{"compound": "Ga7Ta3", "space_group": "C2/m, no. 12", "method": "r2SCAN meta-GGA", "imaginary dielectric function ε_2 (interband only) at 3 eV": 20, "imaginary dielectric function ε_2 (interband only) at 5 eV": 15}
{"compound": "SrCu6Sb2", "space_group": "P4/mmm", "method": "r2SCAN meta-GGA", "CIELAB lightness L*": 76, "colour parameter a*": 0.00, "color parameter b*": 10, "colour coordinate C* (CIELAB)": 10}
{"compound": "Mg4CaGe3", "space_group": "P4/mmm, no. 123", "method": "r2SCAN meta-GGA", "unscreened free-carrier plasma energy ħω_p [eV]": 2.04, "lowest bare plasma energy over all polarisations [eV]": 1.79, "lowest volume plasmon energy E_p [eV]": 13.30, "solar absorptance of an opaque sample [%]": 56, "visible transmittance T_vis at a film thickness of 10 nm [%]": 20, "width of the photon-energy range with hyperbolic dispersion [eV]": 0.00}
{"compound": "Mg5InSn2", "space_group": "Immm", "method": "r2SCAN meta-GGA", "per-atom electron population of the occupied Sn(5p) states": 3.7, "normalized first moment of the occupied Sn 5p projected density of states about E_F [eV]": -2.63}
{"compound": "beta-HfNCl", "method": "r2SCAN+rVV10", "cell volume per atom [Å³/atom]": 16.9}
{"compound": "Zn3Ga13", "space_group": "Cm", "method": "r2SCAN meta-GGA", "ħω_p [eV]": 8.28, "rms Fermi velocity ⟨v_F²⟩^(1/2) [×10⁵ m/s]": 11.1, "product of electrical resistivity ρ and carrier mean free path λ [×10⁻¹⁶ Ω m²]": 8.52, "lowest Drude plasma frequency [eV]": 8.03, "highest plasma frequency ω_p in any direction [eV]": 8.54, "figure of merit ρλ along the optimal transport axis [×10⁻¹⁶ Ω m²]": 7.94}
{"compound": "MnZnPr2O6", "space_group": "C2/m, no. 12", "method": "r2SCAN+U", "mean atoms-in-molecules (AIM) basin volume for Pr [Å^3]": 16.4, "mean atoms-in-molecules (AIM) basin volume for Zn [Å^3]": 7.9, "mean atoms-in-molecules (AIM) basin volume for Mn [Å^3]": 6.5, "mean atoms-in-molecules (AIM) basin volume for O [Å^3]": 11.6}
{"compound": "C5H5AlBr3N", "space_group": "P2_1/c, no. 14", "method": "r2SCAN+rVV10", "energy above the convex hull [meV per atom]": 148, "atomization energy per atom [eV atom⁻¹]": 4.62, "mass density [g/cm3]": 2.40}
{"compound": "RhGe", "space_group": "P2_1/c, no. 14", "method": "r2SCAN meta-GGA", "average imaginary part of the interband relative permittivity (800–2500 nm)": 31}
{"compound": "Rh4MnCa2P3", "space_group": "P-4m2, no. 115", "method": "r2SCAN meta-GGA", "mean net atomic charge of Ca from Bader analysis [e]": 1.40, "mean net atomic charge of Mn from Bader analysis [e]": 0.73, "mean net atomic charge of Rh from Bader analysis [e]": -0.53, "mean net atomic charge of P from Bader analysis [e]": -0.47}
{"compound": "Sb2Se", "space_group": "C2/m", "method": "r2SCAN+rVV10", "second-order elastic constant C44 [GPa]": 53.9, "second-order elastic constant C55 [GPa]": 38.9, "second-order elastic constant C66 [GPa]": 18.2, "second-order elastic constant C15 [GPa]": -46.9, "second-order elastic constant C25 [GPa]": 15.9, "second-order elastic constant C35 [GPa]": 7.1}
{"compound": "Cs2LiNbTe4", "space_group": "Fddd", "method": "r2SCAN+rVV10", "Li quadrupolar coupling magnitude [MHz]": 0.055, "highest pure quadrupole resonance frequency of lithium [MHz]": 0.028, "zz component of the Nb electric-field-gradient tensor in its principal axis system [×10²¹ V/m²]": -1.40, "EFG asymmetry (Nb)": 0.74, "Nb quadrupolar coupling magnitude [MHz]": 10.9, "highest pure quadrupole resonance frequency of niobium [MHz]": 1.73}
{"compound": "MnTi2Ge2", "space_group": "P4/mbm, no. 127", "method": "r2SCAN meta-GGA", "remark": "metallic, and in good metals electrons carry most of the heat", "B/G ratio": 1.44, "longitudinal sound velocity [km/s]": 6.11, "shear wave velocity [km/s]": 3.67, "v_m [km/s]": 4.06, "characteristic Debye temperature Θ [K]": 484, "minimum lattice thermal conductivity [W m⁻¹ K⁻¹]": 1.2}
{"compound": "Cr4AlAuS8", "space_group": "F-43m, no. 216", "method": "r2SCAN meta-GGA", "formation energy per atom [eV atom⁻¹]": -0.99}
{"compound": "Sc2NiBiO6", "space_group": "R3, no. 146", "method": "r2SCAN+U", "second-order elastic constant C11 [GPa]": 264, "second-order elastic constant C12 [GPa]": 136, "second-order elastic constant C13 [GPa]": 111, "second-order elastic constant C33 [GPa]": 209, "second-order elastic constant C44 [GPa]": 69.4, "second-order elastic constant C14 [GPa]": 2.4}
{"compound": "Zr3Ta", "space_group": "Pmmn", "method": "r2SCAN meta-GGA", "cell volume per atom [Å³/atom]": 21.8}